DFT results

1. Al3CuIrNiZr3 in P-6: r2SCAN ΔE_f -0.7 eV per atom
2. AgK2PS4 in P-1: r2SCAN+rVV10 ΔE_f -0.9 eV per atom